Within PBEsol ΔSCF on r²SCAN+rVV10 geometries, a C atom (in C4F5; bonded to 2 F and C, and to Si of the surface; one of 2 alike) of reacted hexafluorobutadiene (split into C4F5 (on Co and Si) and F (on Si)) on CoSi2(111) (bare, Si-Co-Si termination) (coverage 0.91 per nm²) (remark: its lab check passed, but had no case like this; other products may be lower) is found to have a core-level C 1s binding energy (from the Fermi level, calibrated to one measured line) of 287.38 eV.
Within r2SCAN meta-GGA, the N_Ga defect in wurtzite GaN (space group P63mc, no. 186) (charge +2, atom: N with 3 Ga at 1.86 to 1.88 Å, 2.7 Å from the defect) is found to have a Bader charge of N (ground state) of -1.58 e and a change in the Bader charge of N (from the perfect crystal) of 0.03 e.
Within rev-vdW-DF2, Al(acac)(CH3) adsorbed on Al-terminated RuAl(100) (acac: acetylacetonate) (remark: this method missed its lab check) is found to have a formation energy (against Al(s), CH4(g), H2O(g) and H2(g)) of 1.93 eV.
the gas-phase ion-pair formation e⁻ + SiH3I → SiH3⁺ + I⁻ + e⁻ was studied in B2GP-PLYP-D3(BJ)//ωB97X-D3(BJ) (remark: not checked against measurements), where its thermochemical threshold energy at 0 K equals 8.20 eV.